Simulation summary

Compound	Symmetry	Theory	Remark	Result
MnOF2	P-1	r2SCAN+U+rVV10	-	mean atomic volume 15.5 Å³/atom
orthorhombic dimolybdenum carbide (010)/cubic aluminum phosphide (110)	-	r2SCAN+rVV10 with HSE06 band edges	this method failed a lab check: a barrier's change between two metals on one substrate	n-SBH 0.79 eV; p-SBH 1.48 eV